[DFT-PBEsol] NaTlGa2Te4 in I422: direction-averaged hole mass m_h (harmonic mean) = 0.476 m0, VRH shear modulus G = 15.75 GPa, isotropic Young's modulus in the Voigt–Reuss–Hill (VRH) scheme = 39.64 GPa, highest zone-center phonon frequency of the computed cell = 221.9 1/cm, mixing energy relative to TlGaTe2 and NaGaTe2 in the I4/mcm structure = -5.923 meV per atom, ν_VRH = 0.258
[DFT-PBE] Al4AsPSb2 in Pm: direction-averaged hole mass m_h (harmonic mean) = 0.327 m0, VRH shear modulus G = 34.94 GPa, isotropic Young's modulus in the Voigt–Reuss–Hill (VRH) scheme = 87.73 GPa, highest zone-center phonon frequency of the computed cell = 393.5 1/cm, mixing energy relative to Al2AsSb and Al2PSb in the Pmn21 structure = 1.748 meV per atom, ν_VRH = 0.255
[DFT-r2SCAN] AlGaIn3Sb5 in Pm (remark: doubtful: the gap is so narrow that the bands may be inverted): direction-averaged hole mass m_h (harmonic mean) = 0.053 m0
[DFT (LDA)] BiSbTe3 in R3m, sheet, 1 layer: direction-averaged hole mass m_h (harmonic mean) = 0.339 m0
[revPBE] Al2GaYO6 in R3: direction-averaged hole mass m_h (harmonic mean) = 2.161 m0
[DFT-r2SCAN] SnGe2S2O4 in P1: direction-averaged hole mass m_h (harmonic mean) = 2.392 m0
[WC] MoW2Te3SSe2, two-dimensional crystal: direction-averaged hole mass m_h (harmonic mean) = 0.523 m0
[rev-vdW-DF2] Zn2PI in R3m, two-dimensional crystal, thickness 1 layer: direction-averaged hole mass m_h (harmonic mean) = 0.173 m0
[r2SCAN+D4] Hg3MgS4 in P3m1: direction-averaged hole mass m_h (harmonic mean) = 0.190 m0, VRH shear modulus G = 15.31 GPa, isotropic Young's modulus in the Voigt–Reuss–Hill (VRH) scheme = 42.34 GPa, C11 = 81.47 GPa, C12 = 52.70 GPa, C13 = 44.97 GPa
[DFT-PBE] LiPSe2 in Cc: direction-averaged hole mass m_h (harmonic mean) = 0.582 m0, VRH shear modulus G = 13.53 GPa, isotropic Young's modulus in the Voigt–Reuss–Hill (VRH) scheme = 32.94 GPa, highest zone-center phonon frequency of the computed cell = 385.4 1/cm, ν_VRH = 0.218, longitudinal wave speed c_L in a polycrystal = 3.186 km/s
[DFT-PBE] Sc2Al2SiO8 in Cm: direction-averaged hole mass m_h (harmonic mean) = 3.905 m0
[DFT-PBEsol] SnPbRb2Cl6 in P4/m: direction-averaged hole mass m_h (harmonic mean) = 0.207 m0